Calculated properties

Q: What does r2SCAN+rVV10 give for CuNbTe2 [P63mc] (partner: Mg(0001), face: (0 0 1))?
A: The r2SCAN+rVV10 work of adhesion Wad with Mg(0001) is 2.04 J/m2.